DFT results

ScZr5N6(0 1 0) surface (C2/m), 9.6 Å thin film | HISS | WF 2.33 eV
Fe2Pt2Pd5 (C2/m), (010) surface, 7.6 Å film | HISS (remark: doubtful: the cells may be in different spin or electronic states, so their differences needn't come from the stated change) | WF 4.94 eV
MnFe2Ga(0 1 0) surface (Immm), 8.0 Å thin film | PBEsol | WF 4.50 eV
Sc4PdIn3(1 1 0) surface (P4/mmm), 9.3 Å thin film | r2SCAN | WF 3.78 eV
TiPdZnAl(1 1 0) surface (F-43m), 8.7 Å thin film | MS-PBEl | WF 4.41 eV
AgSn(1 1 0) surface (I4/m), 15.0 Å thin film | LDA | WF 4.42 eV
Ti3TaMo8(0 0 1) surface (Immm), 14.3 Å thin film | SG4 | WF 4.11 eV
AuAg4, (001) thin film, film thickness ~10 Å, {100}-oriented with respect to the parent cubic axes, Li in place of the outermost Ag | HSE06 | WF 2.85 eV
Zr5FePt2(0 1 0) surface (Pbam), 10.3 Å thin film | r2SCAN | WF 3.51 eV
Au2InSn (R3m), (11-20) surface, 4.0 Å film | HSE06 | WF 4.31 eV
SrLaPt2As2(11-20) surface (P-3m1), 8.6 Å thin film | HSE06 | WF 4.11 eV
Ti4C2GeSn (P-6m2), (11-20) surface, 7.8 Å film | vdW-DF | WF 3.32 eV